DFT results

Crystal & Symmetry & Method & Volume per atom [Å^3/atom] \\
\hline
FeCrWO$_{6}$ & P4$_{2}$nm & r²SCAN+U & 10.6 \\
orthorhombic Sr$_{2}$SiO$_{4}$ & - & r²SCAN & 13.9 \\
SnTe$_{2}$ & Pa-3 & r²SCAN & 36.7 \\
ZrCoSi & P-62m & PBEsol & 14.3 \\
Ni4VO8 & R3m & r²SCAN & 10.3 \\
NiW5Mo2S14 & P1 & r²SCAN+rVV10 & 17.5 \\
Zr$_{31}$RuO$_{64}$ & P-42m & r²SCAN & 11.2 \\
double perovskite Eu$_{2}$HoTaO$_{6}$ & - & r²SCAN & 13.8 \\